DFT results

| Crystal | Functional | Result |
|---|---|---|
| La0.5Bi0.5ScO3/NaTa0.5Sb0.5O3 interface, (001) orientation, at the in-plane lattice constant of GdScO3 | a dielectric-dependent hybrid + SOC | hole barrier from the first layer into the second layer 1.27 eV; theoretical band gap of the first layer 3.79 eV; theoretical band gap of the second layer 4.88 eV |
| Fm-3m NaBr(100) on F-43m SiC(110) | r2SCAN+rVV10 with HSE06 band edges | hole barrier from the film into the substrate -1.42 eV; electron barrier from the substrate into the film 1.70 eV |